Calculated properties

Cs4HClBr2 [P2/m], neutral H vacancy, 32-atom cell, from the pure elements by r²SCAN → defect formation energy 0.65 eV
Sb8Te3 [C2/m, No. 12], neutral N interstitial, 33-atom cell, Sb-rich by rev-vdW-DF2 (remark: doubtful: it includes the strain energy of another functional's geometry) → defect formation energy 2.68 eV
Ta6VRu [I4/mmm, No. 139], W dopant on a vanadium site, 1 in 4 by GGA-PBEsol → substitutional energy -0.22 eV
3R-copper indium oxide, Se dopant on an O site, 1 in 14 by GGA-PBEsol → substitutional energy 3.15 eV